Relaxed structures from a DFT study of a free-standing 1.75 nm thick (100) film of CoSi (P213); 32 atomic layers, both faces Co/Si-terminated and cut 0.87 Å above the next Co/Si layer, with 5.2 O atoms/nm² adsorbed in an ordered layer on the top face

They can include metastable forms, forms that only their symmetry keeps from distorting, and reference structures, such as a clean host or a free molecule. Many lattices were held, and may come from another functional.

A film (16 Co, 1 O and 16 Si atoms), relaxed in PBEsol:
33
Lattice="4.3833 0 0 0 4.3833 0 0 0 31.3" pbc="T T F"
Si 0.708 1.604 7.634
Co 1.505 3.783 7.671
Si 3.689 3.729 8.268
Co 2.86 1.571 8.458
Co 0.62 0.668 9.756
Si 1.497 2.896 9.773
Si 2.864 0.692 10.58
Co 3.74 2.843 10.635
Co 1.538 3.755 11.928
Si 0.672 1.519 11.973
Co 2.814 1.57 12.837
Si 3.682 3.713 12.785
Co 0.618 0.659 14.121
Si 1.487 2.898 14.167
Si 2.858 0.711 14.985
Co 3.724 2.854 15.035
Co 1.53 3.774 16.314
Si 0.663 1.534 16.363
Co 2.804 1.587 17.232
Si 3.673 3.731 17.181
Co 0.611 0.676 18.514
Si 1.477 2.915 18.558
Si 2.852 0.73 19.376
Co 3.717 2.874 19.426
Co 1.541 3.784 20.698
Si 0.674 1.557 20.763
Co 2.805 1.599 21.596
Si 3.687 3.736 21.563
Co 0.688 0.626 22.853
Si 1.592 2.958 23.119
Si 2.903 0.604 23.687
Co 3.709 2.85 23.693
O 0.89 2.009 24.365

A film (16 Co, 1 O and 16 Si atoms), relaxed in PBEsol:
33
Lattice="4.3833 0 0 0 4.3833 0 0 0 31.3" pbc="T T F"
Si 0.703 1.605 7.628
Co 1.5 3.784 7.665
Si 3.685 3.731 8.263
Co 2.855 1.573 8.452
Co 0.613 0.67 9.749
Si 1.491 2.898 9.765
Si 2.857 0.696 10.572
Co 3.733 2.847 10.626
Co 1.529 3.76 11.918
Si 0.664 1.524 11.964
Co 2.805 1.575 12.825
Si 3.672 3.719 12.774
Co 0.607 0.664 14.109
Si 1.476 2.904 14.155
Si 2.846 0.715 14.973
Co 3.713 2.859 15.022
Co 1.517 3.777 16.3
Si 0.65 1.537 16.351
Co 2.791 1.588 17.217
Si 3.66 3.731 17.167
Co 0.598 0.674 18.498
Si 1.467 2.917 18.55
Si 2.837 0.726 19.361
Co 3.704 2.875 19.413
Si 0.65 1.549 20.729
Co 1.543 3.78 20.707
Co 2.769 1.583 21.566
Si 3.677 3.708 21.581
Co 0.629 0.697 22.808
Si 1.491 2.919 23.146
Si 2.91 0.743 23.732
Co 3.769 2.766 23.712
O 2.382 3.739 24.601

A film (16 Co, 1 O and 16 Si atoms), relaxed in PBEsol:
33
Lattice="4.3833 0 0 0 4.3833 0 0 0 31.3" pbc="T T F"
Si 0.697 1.594 7.598
Co 1.496 3.772 7.635
Si 3.679 3.717 8.231
Co 2.85 1.559 8.423
Co 0.607 0.653 9.719
Si 1.484 2.881 9.736
Si 2.849 0.673 10.543
Co 3.726 2.824 10.597
Si 0.653 1.494 11.937
Co 1.52 3.731 11.89
Si 3.661 3.683 12.747
Co 2.794 1.54 12.8
Co 0.595 0.623 14.082
Si 1.464 2.862 14.129
Si 2.833 0.669 14.947
Co 3.701 2.812 14.996
Si 0.637 1.486 16.325
Co 1.505 3.726 16.277
Si 3.648 3.677 17.144
Co 2.78 1.534 17.19
Co 0.58 0.623 18.473
Si 1.45 2.858 18.519
Si 2.826 0.673 19.335
Co 3.692 2.799 19.394
Co 1.538 3.733 20.633
Si 0.648 1.501 20.746
Si 3.656 3.693 21.52
Co 2.764 1.571 21.599
Co 0.63 0.56 22.816
Si 1.492 2.791 23.207
Si 2.872 0.638 23.726
Co 3.739 2.953 23.697
O 2.359 2.008 24.665

A film (16 Co, 1 O and 16 Si atoms), relaxed in r2SCAN:
33
Lattice="4.3833 0 0 0 4.3833 0 0 0 31.3" pbc="T T F"
Si 0.681 1.59 7.612
Co 1.484 3.77 7.641
Si 3.67 3.711 8.237
Co 2.836 1.554 8.434
Co 0.601 0.646 9.724
Si 1.477 2.874 9.742
Si 2.843 0.667 10.552
Co 3.72 2.819 10.603
Si 0.651 1.495 11.94
Co 1.518 3.73 11.894
Co 2.794 1.54 12.801
Si 3.662 3.684 12.751
Co 0.598 0.624 14.082
Si 1.468 2.862 14.127
Si 2.835 0.669 14.947
Co 3.704 2.814 14.995
Si 0.64 1.489 16.32
Co 1.508 3.728 16.274
Si 3.653 3.681 17.14
Co 2.783 1.538 17.185
Co 0.581 0.627 18.467
Si 1.452 2.859 18.51
Si 2.825 0.677 19.329
Co 3.692 2.802 19.389
Co 1.541 3.737 20.623
Si 0.65 1.506 20.735
Si 3.657 3.701 21.512
Co 2.764 1.581 21.596
Co 0.63 0.562 22.802
Si 1.509 2.792 23.234
Si 2.875 0.635 23.717
Co 3.751 2.958 23.697
O 2.373 1.99 24.66

A film (16 Co, 1 O and 16 Si atoms, net moment 3.2 μB), relaxed in r2SCAN:
33
Lattice="4.3833 0 0 0 4.3833 0 0 0 31.3" pbc="T T F"
Si 0.67 1.588 7.574
Co 1.501 3.789 7.598
Si 3.689 3.717 8.183
Co 2.825 1.571 8.448
Co 0.586 0.636 9.714
Si 1.472 2.872 9.73
Si 2.835 0.664 10.544
Co 3.729 2.808 10.604
Si 0.643 1.493 11.944
Co 1.507 3.733 11.879
Co 2.785 1.542 12.795
Si 3.651 3.687 12.751
Co 0.593 0.627 14.078
Si 1.464 2.866 14.126
Si 2.831 0.677 14.943
Co 3.7 2.822 14.991
Si 0.64 1.501 16.317
Co 1.506 3.74 16.272
Si 3.653 3.696 17.133
Co 2.785 1.551 17.178
Co 0.583 0.64 18.467
Si 1.455 2.872 18.505
Si 2.83 0.692 19.32
Co 3.694 2.813 19.392
Co 1.559 3.758 20.627
Si 0.653 1.518 20.738
Si 3.673 3.696 21.513
Co 2.76 1.59 21.624
Co 0.613 0.566 22.798
Si 1.529 2.771 23.309
Si 2.859 0.599 23.725
Co 3.766 2.895 23.73
O 2.384 1.92 24.724

A film (16 Co, 1 O and 16 Si atoms), relaxed in PBEsol:
33
Lattice="4.3833 0 0 0 4.3833 0 0 0 31.3" pbc="T T F"
Si 0.73 1.548 7.637
Co 1.529 3.727 7.673
Si 3.712 3.673 8.27
Co 2.884 1.514 8.46
Co 0.646 0.609 9.757
Si 1.522 2.838 9.773
Si 2.89 0.632 10.579
Co 3.765 2.783 10.634
Co 1.566 3.692 11.927
Si 0.7 1.457 11.971
Co 2.845 1.503 12.834
Si 3.711 3.647 12.781
Co 0.651 0.588 14.117
Si 1.519 2.828 14.161
Si 2.89 0.635 14.978
Co 3.757 2.779 15.031
Co 1.564 3.695 16.31
Si 0.699 1.453 16.356
Co 2.842 1.5 17.225
Si 3.709 3.647 17.171
Co 0.65 0.586 18.511
Si 1.515 2.826 18.547
Si 2.89 0.64 19.369
Co 3.754 2.789 19.412
Si 0.7 1.461 20.745
Co 1.564 3.687 20.7
Co 2.855 1.502 21.591
Si 3.693 3.655 21.574
Co 0.643 0.621 22.864
Si 1.474 2.837 22.992
Si 2.761 0.745 23.81
Co 3.681 2.809 23.761
O 3.306 4.102 24.983

A film (16 Co, 1 O and 16 Si atoms), relaxed in r2SCAN:
33
Lattice="4.3833 0 0 0 4.3833 0 0 0 31.3" pbc="T T F"
Si 0.725 1.551 7.646
Co 1.528 3.731 7.675
Si 3.714 3.673 8.27
Co 2.881 1.514 8.467
Co 0.647 0.606 9.759
Si 1.523 2.835 9.775
Si 2.89 0.628 10.585
Co 3.767 2.78 10.638
Co 1.566 3.692 11.929
Si 0.7 1.458 11.973
Co 2.845 1.503 12.836
Si 3.712 3.648 12.785
Co 0.65 0.588 14.118
Si 1.519 2.826 14.161
Si 2.888 0.634 14.98
Co 3.757 2.779 15.032
Co 1.564 3.696 16.31
Si 0.697 1.455 16.355
Co 2.842 1.5 17.225
Si 3.71 3.648 17.172
Co 0.65 0.584 18.51
Si 1.516 2.823 18.544
Si 2.889 0.636 19.368
Co 3.754 2.786 19.41
Si 0.701 1.459 20.74
Co 1.565 3.683 20.696
Co 2.858 1.496 21.589
Si 3.693 3.651 21.575
Co 0.646 0.616 22.855
Si 1.477 2.833 22.986
Si 2.744 0.753 23.809
Co 3.681 2.809 23.764
O 3.314 4.136 24.969

A film (16 Co, 1 O and 16 Si atoms, net moment 1.9 μB), relaxed in r2SCAN:
33
Lattice="4.3833 0 0 0 4.3833 0 0 0 31.3" pbc="T T F"
Si 0.724 1.559 7.603
Co 1.555 3.76 7.627
Si 3.743 3.688 8.211
Co 2.88 1.542 8.48
Co 0.639 0.607 9.745
Si 1.526 2.844 9.76
Si 2.889 0.636 10.575
Co 3.784 2.781 10.635
Co 1.56 3.705 11.909
Si 0.696 1.465 11.976
Co 2.838 1.516 12.827
Si 3.704 3.66 12.784
Co 0.647 0.601 14.111
Si 1.517 2.84 14.159
Si 2.885 0.651 14.977
Co 3.753 2.796 15.024
Co 1.561 3.713 16.305
Si 0.694 1.474 16.35
Co 2.84 1.523 17.217
Si 3.708 3.667 17.171
Co 0.648 0.609 18.5
Si 1.515 2.846 18.54
Si 2.892 0.661 19.361
Co 3.754 2.801 19.427
Si 0.71 1.475 20.741
Co 1.593 3.713 20.687
Co 2.852 1.52 21.594
Si 3.696 3.661 21.602
Co 0.689 0.584 22.827
Si 1.481 2.795 23.006
Co 3.699 2.723 23.814
Si 2.837 0.647 23.883
O 3.106 3.95 25.077
